With r²SCAN, we obtain for Si diffusion along the Ru(0001)/Ti-terminated TiN(111) coincidence interface (16:13 surface unit cells, twist angle 13.9°, in-plane strain in TiN of 0.3% and 0.3%) (remark: this method missed its lab check; an idealized interface) a segregation energy relative to the most stable site in bulk Ru (negative = favourable) of -0.61 eV.